DFT results

Bi2SSeI2, Te substitutional on I (site 2 of 2) in a sheet, 1 in 12 by r2SCAN+D3(BJ) (remark: doubtful) → electron affinity 6.0 eV
P2S3 (Pmn2_1), sheet, 2 layers by r2SCAN+D3(BJ) → electron affinity 3.7 eV
InAl3N2As2(11-20) (P3m1), 9.1 Å film by r²SCAN → electron affinity 4.5 eV
Cs4RuO4(001) (I4/m), 11.8 Å film by PBEsol (remark: not the ground state) → electron affinity 1.6 eV